Simulation summary

cubic BaSrMgTaO6 in F-43m by DFT-r2SCAN => reflectivity at 450 nm 9 %, reflectivity at 550 nm 6 %, reflectivity at 633 nm 4 %, reflectivity at 650 nm 4 %